Calculations on the gas-phase reaction SnMe2(NH2)2 → SnMe2(NH2) + NH2 with a collision-limit estimate on ωB97M-V//PBE0-D3(BJ) (remark: not checked against measurements) yield a log10 of an upper bound on the high-pressure rate constant in s⁻¹ (200 °C) of -16.5, a log10 of an upper bound on the high-pressure rate constant in s⁻¹ (300 °C) of -10.4 and a log10 of an upper bound on the high-pressure rate constant in s⁻¹ (400 °C) of -6.1.
Calculations on the gas-phase reaction Zr(NHtBu)4 → Zr(NHtBu)3 + NHtBu with a collision-limit estimate on PBE0-D3(BJ) (remark: not checked against measurements) yield a log10 of an upper bound on the high-pressure rate constant in s⁻¹ (200 °C) of -20.9, a log10 of an upper bound on the high-pressure rate constant in s⁻¹ (300 °C) of -13.6 and a log10 of an upper bound on the high-pressure rate constant in s⁻¹ (400 °C) of -8.5.
Calculations on the gas-phase reaction [Sn(OEt)2]2 → 2 Sn(OEt)2 with a collision-limit estimate on ωB97M-V//PBE0-D3(BJ) (remark: not checked against measurements) yield a log10 of an upper bound on the high-pressure rate constant in s⁻¹ (200 °C) of 0.5, a log10 of an upper bound on the high-pressure rate constant in s⁻¹ (300 °C) of 3.8 and a log10 of an upper bound on the high-pressure rate constant in s⁻¹ (400 °C) of 6.2.
With a collision-limit estimate on CCSD(T)//PBE0-D3(BJ), we obtain for the gas-phase reaction SnMe3(OEt) → SnMe3 + OEt (remark: not checked against measurements) a log10 of an upper bound on the high-pressure rate constant in s⁻¹ (200 °C) of -19.6, a log10 of an upper bound on the high-pressure rate constant in s⁻¹ (300 °C) of -12.7 and a log10 of an upper bound on the high-pressure rate constant in s⁻¹ (400 °C) of -7.9.
Calculations on the gas-phase reaction AlMe2(OiPr) → AlMe(OiPr) + Me with a collision-limit estimate on PBE0-D3(BJ) (remark: not checked against measurements) yield a log10 of an upper bound on the high-pressure rate constant in s⁻¹ (200 °C) of -18.6, a log10 of an upper bound on the high-pressure rate constant in s⁻¹ (300 °C) of -12.2 and a log10 of an upper bound on the high-pressure rate constant in s⁻¹ (400 °C) of -7.7.
With a collision-limit estimate on PBE0-D3(BJ), we obtain for the gas-phase reaction [ZrMe4]2 → 2 ZrMe4 (remark: not checked against measurements; at the collision or kT/h limit) a log10 of an upper bound on the high-pressure rate constant in s⁻¹ (200 °C) of 13.0.
Calculations on the gas-phase reaction [Ba(OH)2]2 → 2 Ba(OH)2 with a collision-limit estimate on CCSD(T)//PBE0-D3(BJ) (remark: not checked against measurements) yield a log10 of an upper bound on the high-pressure rate constant in s⁻¹ (200 °C) of -6.8, a log10 of an upper bound on the high-pressure rate constant in s⁻¹ (300 °C) of -2.6 and a log10 of an upper bound on the high-pressure rate constant in s⁻¹ (400 °C) of 0.3.
With a collision-limit estimate on ωB97M-V//PBE0-D3(BJ), we obtain for the gas-phase reaction Al(CH2tBu)Cl2 → AlCl2 + CH2tBu (remark: not checked against measurements) a log10 of an upper bound on the high-pressure rate constant in s⁻¹ (200 °C) of -18.4, a log10 of an upper bound on the high-pressure rate constant in s⁻¹ (300 °C) of -11.7 and a log10 of an upper bound on the high-pressure rate constant in s⁻¹ (400 °C) of -7.0.
With a collision-limit estimate on ωB97M(2)//PBE0-D3(BJ), we obtain for the gas-phase reaction Ga(dmp)3 → Ga(dmp)2 + dmp (dmp: 3-dimethylaminopropyl) (remark: not checked against measurements) a log10 of an upper bound on the high-pressure rate constant in s⁻¹ (200 °C) of -13.1, a log10 of an upper bound on the high-pressure rate constant in s⁻¹ (300 °C) of -6.9 and a log10 of an upper bound on the high-pressure rate constant in s⁻¹ (400 °C) of -2.6.
With a collision-limit estimate on PBE0-D3(BJ), we obtain for the gas-phase reaction MoCpMe(CO)3 → MoMe(CO)3 + Cp (remark: not checked against measurements) a log10 of an upper bound on the high-pressure rate constant in s⁻¹ (200 °C) of -22.5, a log10 of an upper bound on the high-pressure rate constant in s⁻¹ (300 °C) of -14.9 and a log10 of an upper bound on the high-pressure rate constant in s⁻¹ (400 °C) of -9.5.
With a collision-limit estimate on ωB97M(2)//PBE0-D3(BJ), we obtain for the gas-phase reaction MnCp(CO)2(PF3) → MnCp(CO)2 + PF3 (remark: not checked against measurements; far from the other functionals; a ground state's spin is unsure) a log10 of an upper bound on the high-pressure rate constant in s⁻¹ (200 °C) of -13.9, a log10 of an upper bound on the high-pressure rate constant in s⁻¹ (300 °C) of -7.9 and a log10 of an upper bound on the high-pressure rate constant in s⁻¹ (400 °C) of -3.7.
With a collision-limit estimate on ωB97M-V//PBE0-D3(BJ), we obtain for the gas-phase reaction [PbI2]2 → 2 PbI2 (remark: not checked against measurements) a log10 of an upper bound on the high-pressure rate constant in s⁻¹ (200 °C) of 6.4, a log10 of an upper bound on the high-pressure rate constant in s⁻¹ (300 °C) of 8.7 and a log10 of an upper bound on the high-pressure rate constant in s⁻¹ (400 °C) of 10.3.